Computed values

## IrMoTa2 (Fm-3m, cubic)
r²SCAN results
states at the Fermi level: 0.69 per eV per atom

## Sc5SbTe4 (I4/m, tetragonal)
r²SCAN+rVV10 results
states at the Fermi level: 0.68 per eV per atom

## AlTcTh (Pnma, orthorhombic)
r²SCAN results
states at the Fermi level: 0.43 per eV per atom

## Zr3V2Ga6 (Pmmn)
r²SCAN results
states at the Fermi level: 0.40 per eV per atom